Simulation summary

crystal, space group, case, measured, method, cohesive energy per atom [eV/atom]
Cu3PS4, Pmn21, -, -, r²SCAN+rVV10, 3.91
witherite (BaCO3), -, -, -, r²SCAN+rVV10, 6.19
Ba2ZnWO6, #225, -, -, r²SCAN, 5.76
HfAg, #129, -, -, r²SCAN, 4.76
EuSe2, #140, -, -, r²SCAN, 3.99
delta-YH2, -, r2SCAN-optimized structure, -, RPA, 3.74
CaC2-type LuC2, #139, r2SCAN-optimized structure, -, RPA, 6.31
alpha-CdSO4, #31, -, -, r²SCAN+rVV10, 4.22
BaMnF4, Cmc21, -, -, r²SCAN, 5.01
K2Mg(CO3)2, #166, -, -, r²SCAN, 5.29
CuAl2O4 spinel, -, -, -, r²SCAN, 5.72
hcp Y, #194, -, cohesive energy = 423 kJ/mol (enthalpy of atomization), r²SCAN, 4.12
MAX-phase V2GeC, -, -, -, r²SCAN, 5.75
InF3, R-3c, on the r2SCAN structure, cohesive energy = 4.31 eV per atom (heats of formation), diffusion Monte Carlo, 4.11
tetragonal SrC2, #139, -, -, r²SCAN, 5.81
rock salt LaP, -, -, cohesive energy = 1050 kJ/mol (heats of formation), r²SCAN, 5.48
tetragonal AgGaS2, -, -, -, r²SCAN+rVV10, 3.71
rhombohedral NiS, -, r2SCAN-optimized structure, cohesive energy = 4.12 eV per atom (millerite), RPA, 3.87
EuPd2Si2, I4/mmm, -, -, r²SCAN+rVV10, 5.05
Ba5Ta4O15, #164, -, -, r²SCAN, 6.84
Tl3TaS4, #217, -, -, r²SCAN+rVV10, 4.25
Ba4B11O20F, #36, -, -, r²SCAN, 6.58
c-Zr3N4, I-43d, -, -, r²SCAN, 6.92
anglesite (PbSO4), Pnma, -, "cohesive energy = 2390.4 kJ/mol, or 4.1291 eV per atom (standard enthalpy of atomisation at 298 K)", r²SCAN+rVV10, 4.57